First-principles data

Formula & Space group & System & Functional & Solution energy of Ge [eV] & ΔH$_{sol}$(Ge) at saturation [eV] & Volume change per Ge solute atom [Å³] & Ge–vacancy binding energy [eV] \\
\hline
WMo & Cmmm, No. 65 & isolated Ge solute atom & r²SCAN & 0.54 & 1.15 & -1.5 & 0.59 \\